Simulation summary

According to a learned potential, tetragonal Ni₂DyB₂ (I4/mmm) has a height above the crystal of the lowest other structure that a search finds, as a learned potential alone relaxes both of -86 meV per atom.